Computed values

Formula & Symmetry & Theory & Result \\
\hline
C17H11Br2NO2 & No. 2 & r²SCAN + spin-orbit coupling & spin splitting ΔE_VB 0.00 meV; valence-band spin-splitting constant 0.00 eV Å; conduction-electron spin splitting 0.00 meV; conduction-band spin-splitting coefficient α 0.00 eV Å \\
Zn2AgLiF6 & No. 15 & r²SCAN + spin-orbit coupling & spin splitting ΔE_VB 0.00 meV; valence-band spin-splitting constant 0.00 eV Å; conduction-electron spin splitting 0.00 meV; conduction-band spin-splitting coefficient α 0.00 eV Å \\
V2LaK2CsO8 & No. 11 & r²SCAN + spin-orbit coupling & spin splitting ΔE_VB 0.00 meV; valence-band spin-splitting constant 0.00 eV Å; conduction-electron spin splitting 0.00 meV; conduction-band spin-splitting coefficient α 0.00 eV Å \\
Ca2PdCl8 & C2/m & r²SCAN + spin-orbit coupling & spin splitting ΔE_VB 0.00 meV; valence-band spin-splitting constant 0.00 eV Å; conduction-electron spin splitting 0.00 meV; conduction-band spin-splitting coefficient α 0.00 eV Å \\
C10H8N4O2 & P21/c & r²SCAN + spin-orbit coupling & spin splitting ΔE_VB 0.00 meV; valence-band spin-splitting constant 0.00 eV Å; conduction-electron spin splitting 0.00 meV; conduction-band spin-splitting coefficient α 0.00 eV Å \\
Nb2Ba4TeO12 & No. 160 & r²SCAN + spin-orbit coupling & spin splitting ΔE_VB 0.00 meV; conduction-electron spin splitting 0.00 meV \\
C13H11FeNO & No. 2 & r²SCAN + spin-orbit coupling & spin splitting ΔE_VB 0.00 meV; valence-band spin-splitting constant 0.00 eV Å; conduction-electron spin splitting 0.00 meV; conduction-band spin-splitting coefficient α 0.00 eV Å \\
frolovite (CaB2O8H8) & - & r²SCAN + spin-orbit coupling & spin splitting ΔE_VB 0.00 meV; valence-band spin-splitting constant 0.00 eV Å; conduction-electron spin splitting 0.00 meV; conduction-band spin-splitting coefficient α 0.00 eV Å \\
PdAgCs2Cl5 & No. 123 & r²SCAN + spin-orbit coupling & spin splitting ΔE_VB 0.00 meV; valence-band spin-splitting constant 0.00 eV Å; conduction-electron spin splitting 0.00 meV; conduction-band spin-splitting coefficient α 0.00 eV Å \\
PaCa2Na3Se6 & No. 12 & r²SCAN + spin-orbit coupling & spin splitting ΔE_VB 0.00 meV; valence-band spin-splitting constant 0.00 eV Å; conduction-electron spin splitting 0.00 meV; conduction-band spin-splitting coefficient α 0.00 eV Å \\
Ba2NbMoN5 & Cmc21 & r²SCAN + spin-orbit coupling & spin splitting ΔE_VB 37 meV; conduction-electron spin splitting 13 meV; conduction-band spin-splitting coefficient α 0.31 eV Å \\
MgScAlO4 & R3m & r²SCAN + spin-orbit coupling & spin splitting ΔE_VB 9 meV; conduction-electron spin splitting 0.00 meV \\
C13H15N5O2S & No. 2 & r²SCAN + spin-orbit coupling & spin splitting ΔE_VB 0.00 meV; valence-band spin-splitting constant 0.00 eV Å; conduction-electron spin splitting 0.00 meV; conduction-band spin-splitting coefficient α 0.00 eV Å \\
Rb3RuH7 & Fmm2 & r²SCAN + spin-orbit coupling & spin splitting ΔE_VB 0.00 meV; conduction-electron spin splitting 0.00 meV \\
In2BaBr6 & No. 146 & r²SCAN + spin-orbit coupling & spin splitting ΔE_VB 3 meV; conduction-electron spin splitting 0.00 meV \\
BC9N2Br2Cl5F2 & No. 2 & r²SCAN + spin-orbit coupling & spin splitting ΔE_VB 0.00 meV; valence-band spin-splitting constant 0.00 eV Å; conduction-electron spin splitting 0.00 meV; conduction-band spin-splitting coefficient α 0.00 eV Å \\
Al3O7P & No. 160 & r²SCAN + spin-orbit coupling & spin splitting ΔE_VB 0.00 meV; conduction-electron spin splitting 0.00 meV \\
Ac6TeO12 & R-3 & r²SCAN + spin-orbit coupling & spin splitting ΔE_VB 0.00 meV; valence-band spin-splitting constant 0.00 eV Å; conduction-electron spin splitting 0.00 meV; conduction-band spin-splitting coefficient α 0.00 eV Å \\
Ge2As2Se5 & No. 164 & r²SCAN + spin-orbit coupling & spin splitting ΔE_VB 0.00 meV; valence-band spin-splitting constant 0.00 eV Å; conduction-electron spin splitting 0.00 meV; conduction-band spin-splitting coefficient α 0.00 eV Å \\
Na7O2I3 & No. 65 & r²SCAN + spin-orbit coupling & spin splitting ΔE_VB 0.00 meV; valence-band spin-splitting constant 0.00 eV Å; conduction-electron spin splitting 0.00 meV; conduction-band spin-splitting coefficient α 0.00 eV Å \\
SbP3O9 & No. 20 & r²SCAN + spin-orbit coupling & spin splitting ΔE_VB 5 meV; valence-band spin-splitting constant 0.11 eV Å; conduction-electron spin splitting 33 meV \\
C10H20O2Si & No. 2 & r²SCAN + spin-orbit coupling & spin splitting ΔE_VB 0.00 meV; valence-band spin-splitting constant 0.00 eV Å; conduction-electron spin splitting 0.00 meV; conduction-band spin-splitting coefficient α 0.00 eV Å \\
CdMgGeCl6 & No. 102 & r²SCAN + spin-orbit coupling & spin splitting ΔE_VB 0.00 meV; conduction-electron spin splitting 46 meV \\
C11H9AgCl4N2O2 & P21 & r²SCAN + spin-orbit coupling & spin splitting ΔE_VB 0.00 meV; conduction-electron spin splitting 0.00 meV \\